{"formula": "LaMg11Ag intermetallic", "sg": "C2/m", "case": "(010)-oriented surface, top layer 2 Mg, then 2 Mg and 2 Mg and, on the other side, top layer 2 Mg, then 2 Mg and LaMgAg", "xc": "DFT-r2SCAN", "average surface energy of the two slab faces [J/m2]": 0.92, "average isotropic surface stress (positive = tensile) [N/m]": 0.3}
{"formula": "vasilite (Pd16S7)", "case": "(111)-oriented surface, top layer 3 Pd, then 3 S and 9 Pd and, on the other side, top layer S, then Pd", "xc": "DFT-r2SCAN", "average surface energy of the two slab faces [J/m2]": 1.07, "average isotropic surface stress (positive = tensile) [N/m]": 0.5}
{"formula": "eta-carbide-type Ti4Ir2O(110)", "case": "top layer Ti2Ir, then TiO and, on the other side, top layer Ti3Ir2O, then Ti2Ir", "xc": "DFT-r2SCAN", "average surface energy of the two slab faces [J/m2]": 2.29, "average isotropic surface stress (positive = tensile) [N/m]": 2.2}
{"formula": "CaPb3 intermetallic", "sg": "Pm-3m", "case": "(100)-oriented surface, top layer CaPb, then 2 Pb and, on the other side, top layer 2 Pb, then CaPb", "xc": "DFT-r2SCAN", "average surface energy of the two slab faces [J/m2]": 0.49, "average isotropic surface stress (positive = tensile) [N/m]": 0.9}
{"formula": "La8Ir5Pd", "sg": "I-4", "case": "(101) surface, ending in Ir over Pd and, on the other side, ending in Ir over La and 2 La", "xc": "DFT-r2SCAN", "average surface energy of the two slab faces [J/m2]": 0.96, "average isotropic surface stress (positive = tensile) [N/m]": 0.4}
{"formula": "YNiB4", "sg": "I4/mmm", "case": "(110) surface, ending in B over B and Y and, on the other side, ending in Ni over B", "xc": "DFT-r2SCAN", "average surface energy of the two slab faces [J/m2]": 2.51, "average isotropic surface stress (positive = tensile) [N/m]": 1.4}
{"formula": "yttrium platinum copper silicide Y2Pt3CuSi4", "sg": "P-4m2", "case": "(001)-oriented surface, top layer Pt, then 2 Si and, on the other side, top layer Y, then Si", "xc": "DFT-r2SCAN", "average surface energy of the two slab faces [J/m2]": 1.82, "average isotropic surface stress (positive = tensile) [N/m]": 1.4}
{"formula": "Ag2InGaTe2Se2(11-1)", "sg": "C2", "case": "top layer Ag, then Se and, on the other side, top layer Te, then In", "xc": "r2SCAN+rVV10", "average surface energy of the two slab faces [J/m2]": 0.44, "average isotropic surface stress (positive = tensile) [N/m]": 0.0}
{"formula": "hafnium cobalt silicide HfCo2Si2", "sg": "I4/mmm", "case": "(001)-oriented surface, top layer Hf, then Si and, on the other side, top layer Si, then 2 Co", "xc": "DFT-r2SCAN", "average surface energy of the two slab faces [J/m2]": 2.39, "average isotropic surface stress (positive = tensile) [N/m]": -0.9}
{"formula": "zinc-blende MgS(210)", "case": "top layer a half layer of S, then Mg", "xc": "DFT-r2SCAN", "average surface energy of the two slab faces [J/m2]": 0.91, "filled surface-state position with respect to the VB maximum [eV]": 0.76, "offset of the empty surface band minimum below the bulk CBM [eV]": 0.21, "average isotropic surface stress (positive = tensile) [N/m]": 0.6}
{"formula": "Ta4Zn3 intermetallic", "sg": "P6/mmm", "case": "(10-11)-oriented surface, top layer 2 Zn, then Ta and, on the other side, top layer Ta, then Ta and Zn", "xc": "DFT-r2SCAN", "average surface energy of the two slab faces [J/m2]": 2.63, "average isotropic surface stress (positive = tensile) [N/m]": 2.9}
{"formula": "Ta4AlGeC2", "sg": "P-6m2", "case": "(10-11) surface, ending in half a plane of C over Al and, on the other side, ending in half a plane of C over Ge", "xc": "DFT-r2SCAN", "average surface energy of the two slab faces [J/m2]": 2.25, "average isotropic surface stress (positive = tensile) [N/m]": 1.7}
{"formula": "TiFe4Sn", "sg": "F-43m", "case": "(111) surface, ending in Sn over Fe and, on the other side, ending in 3 Fe over Ti", "xc": "DFT-r2SCAN", "average surface energy of the two slab faces [J/m2]": 1.80, "average isotropic surface stress (positive = tensile) [N/m]": 1.2}
{"formula": "calcium titanium oxide CaTiO3", "sg": "Cmcm", "case": "(010)-oriented surface, top layer Ca2O2, then O and, on the other side, top layer O, then Ti2O2", "xc": "DFT-r2SCAN", "average surface energy of the two slab faces [J/m2]": 1.31, "filled surface-state position with respect to the VB maximum [eV]": 1.02, "average isotropic surface stress (positive = tensile) [N/m]": 1.6}
{"formula": "platinum boride Pt3B", "sg": "Imm2", "case": "(011)-oriented surface, top layer Pt, then B and, on the other side, top layer Pt, then Pt and B", "xc": "DFT-r2SCAN", "average surface energy of the two slab faces [J/m2]": 1.46, "average isotropic surface stress (positive = tensile) [N/m]": 2.5}
{"formula": "yttrium nickel antimonide YNiSb", "sg": "F-43m", "case": "(100)-oriented surface, top layer Ni, then YSb and, on the other side, top layer YSb, then Ni", "xc": "DFT-r2SCAN", "average surface energy of the two slab faces [J/m2]": 1.31, "average isotropic surface stress (positive = tensile) [N/m]": 0.2}
{"formula": "SnGe7Te8(11-20)", "sg": "R3m", "case": "top layer Ge4Te4, then SnGe3Te4 and, on the other side, top layer SnGe3Te4, then Ge4Te4", "xc": "r2SCAN+rVV10", "average surface energy of the two slab faces [J/m2]": 0.48, "average isotropic surface stress (positive = tensile) [N/m]": 0.4}
{"formula": "L10 CoPt(001)", "sg": "P4/mmm", "case": "top layer Co, then Pt and, on the other side, top layer Pt, then Co", "xc": "DFT-r2SCAN", "average surface energy of the two slab faces [J/m2]": 2.19, "average isotropic surface stress (positive = tensile) [N/m]": 0.9}
{"formula": "copper gallium aluminum sulfide Cu2GaAlS4", "sg": "I-4", "case": "(110)-oriented surface, top layer CuGaS2, then CuAlS2 and, on the other side, top layer CuAlS2, then CuGaS2", "xc": "DFT-r2SCAN", "average surface energy of the two slab faces [J/m2]": 0.59, "average isotropic surface stress (positive = tensile) [N/m]": 0.4}
{"formula": "ScCo3B2", "sg": "P6/mmm", "case": "(11-20) surface, ending in 2 Co over ScCoB2 and, on the other side, ending in ScCoB2 over 2 Co", "xc": "DFT-r2SCAN", "average surface energy of the two slab faces [J/m2]": 2.86, "average isotropic surface stress (positive = tensile) [N/m]": -1.2}
{"formula": "Ba2InGa4Al3 intermetallic", "sg": "P-4m2", "case": "(001)-oriented surface, top layer a half layer of Ba, then Al and, on the other side, top layer a half layer of Ba, then Ga", "xc": "DFT-r2SCAN", "average surface energy of the two slab faces [J/m2]": 1.00, "average isotropic surface stress (positive = tensile) [N/m]": 0.8}
{"formula": "La2PdCu intermetallic", "sg": "Amm2", "case": "(001)-oriented surface, top layer La, then Pd and, on the other side, top layer La, then Cu", "xc": "DFT-r2SCAN", "average surface energy of the two slab faces [J/m2]": 0.69, "average isotropic surface stress (positive = tensile) [N/m]": 1.2}
{"formula": "Ca3IrIn3Sn2 intermetallic", "sg": "P-62m", "case": "(11-20)-oriented surface, top layer a half layer of In, then 2 In and, on the other side, top layer a half layer of In, then 2 Ca", "xc": "DFT-r2SCAN", "average surface energy of the two slab faces [J/m2]": 0.83, "average isotropic surface stress (positive = tensile) [N/m]": 0.6}
{"formula": "LaPt3Al2", "sg": "P6/mmm", "case": "(0001) surface, ending in LaAl2 over 3 Pt and, on the other side, ending in 3 Pt over LaAl2", "xc": "DFT-r2SCAN", "average surface energy of the two slab faces [J/m2]": 1.67, "average isotropic surface stress (positive = tensile) [N/m]": 1.4}